Calculated properties

* rhombohedral GeSb2Se4 [R-3m]: rev-vdW-DF2 energy of formation -0.06 eV/atom